First-principles data

- monoclinic AgCeFrTe$_{3}$ in P2$_{1}$/m: r2SCAN+rVV10 centroid of the occupied Te 5s PDOS (E$_{VBM}$ = 0) -10.53 eV, 5p orbital population per Te atom (occupied states) 4.6, centroid of the occupied Te 5p PDOS (E$_{VBM}$ = 0) -1.90 eV
- Ca2MgSn3Te6 in C2/m: r2SCAN+rVV10 centroid of the occupied Te 5p PDOS (E$_{VBM}$ = 0) -2.78 eV
- orthorhombic CuLaBaS$_{3}$ in Pnma: r2SCAN+rVV10 centroid of the occupied Cu 3d PDOS (E$_{VBM}$ = 0) -1.79 eV, 3p orbital population per S atom (occupied states) 5.0, centroid of the occupied S 3p PDOS (E$_{VBM}$ = 0) -2.73 eV
- RbTl2IrBr6 in Pmmn: r2SCAN+rVV10 centroid of the occupied Ir 5d PDOS (E$_{VBM}$ = 0) -2.11 eV, 4p orbital population per Br atom (occupied states) 5.4, centroid of the occupied Br 4p PDOS (E$_{VBM}$ = 0) -2.48 eV
- CsTlFe2Cl6 in C2/c: r2SCAN+U+rVV10 centroid of the occupied Fe 3d PDOS (E$_{VBM}$ = 0) -3.71 eV, 3p orbital population per Cl atom (occupied states) 5.6, centroid of the occupied Cl 3p PDOS (E$_{VBM}$ = 0) -2.65 eV
- skutterudite Ir$_{2}$Sn$_{3}$S$_{3}$: r2SCAN centroid of the occupied S 3p PDOS (E$_{VBM}$ = 0) -4.39 eV
- monoclinic Y2TeSeS in C2/m: r2SCAN+rVV10 centroid of the occupied Se 4p PDOS (E$_{VBM}$ = 0) -2.37 eV, 3p orbital population per S atom (occupied states) 4.8, centroid of the occupied S 3p PDOS (E$_{VBM}$ = 0) -2.65 eV
- cubic CuBi$_{5}$S$_{8}$ in F-43m: r2SCAN+rVV10 centroid of the occupied S 3p PDOS (E$_{VBM}$ = 0) -2.66 eV
- monoclinic Pb$_{2}$Cs$_{2}$TeS$_{2}$ in C2/m: r2SCAN+rVV10 centroid of the occupied Te 5s PDOS (E$_{VBM}$ = 0) -9.70 eV, 5p orbital population per Te atom (occupied states) 4.9, centroid of the occupied Te 5p PDOS (E$_{VBM}$ = 0) -0.90 eV, 3p orbital population per S atom (occupied states) 4.8, centroid of the occupied S 3p PDOS (E$_{VBM}$ = 0) -2.27 eV
- CsLuZnTeSe2 in Cmcm: r2SCAN+rVV10 centroid of the occupied Se 4p PDOS (E$_{VBM}$ = 0) -2.08 eV
- monoclinic NpMnLi$_{2}$S$_{4}$ in P2/m: r2SCAN centroid of the occupied S 3p PDOS (E$_{VBM}$ = 0) -2.83 eV
- monoclinic CoTl$_{4}$Br$_{6}$ in Cc: r2SCAN+U+rVV10 centroid of the occupied Br 4p PDOS (E$_{VBM}$ = 0) -1.82 eV